Computed values

kesterite Cu2ZnSnSe4 (space group I-4), Rh substituting for Cu (site 2 of 2), 1 in 10 / r2SCAN+D3(BJ) (remark: doubtful) / substitutional energy: 1.62 eV
Sn3Te (space group P4/mmm), Pb substituting for Sn (next to 4 Sn and 2 Te), 1 in 24 / PET-OMat-S (machine-learned potential) / substitutional energy: -0.01 eV
TiVMo$_2$N$_4$ (space group No. 187), S atom occupying a N lattice site (S$_\text{N}$) (next to 3 Mo and 3 V), 1 in 16 / r2SCAN+SOC / substitutional energy: 1.67 eV
MgTaRh$_2$ (space group No. 123), Hf atom occupying a Ta lattice site (HfTa), 1 in 8 / PET-OMAD-S (machine-learned potential) / substitutional energy: -0.92 eV
Ca$_2$Cu$_7$Al$_3$ (space group No. 10), Si atom occupying an Al lattice site (SiAl) (next to 2 Al and 6 Cu), 1 in 6 / DFT (r2SCAN) / substitutional energy: -0.06 eV
ordered ZnS$_{0.5}$Te$_{0.5}$ (space group No. 160), As atom occupying a S lattice site (AsS) (site 1 of 2), 1 in 8 / hybrid DFT (HSE06) (remark: doubtful: it includes the strain energy of another functional's geometry) / substitutional energy: 2.06 eV
TaW$_3$Mo$_4$ (space group No. 47), vanadium atom occupying a W lattice site (site 2 of 2), 1 in 12 / DFT (PBEsol) / substitutional energy: -0.23 eV
Sc$_4$N$_2$Se$_3$ (space group No. 12), As atom occupying a N lattice site (AsN), 1 in 6 / DFT (PBEsol) / substitutional energy: 2.43 eV